First-principles data

CdCN$_2$ [R-3m, no. 166], +4.5% shear strain between [0001] and [11-20] by N12 (remark: without LO-TO splitting) -> top zone-centre optical mode 2131 1/cm
YNaSe$_2$ [P-3m1, no. 164] by HSE06 hybrid DFT -> calculated energy band gap 2.68 eV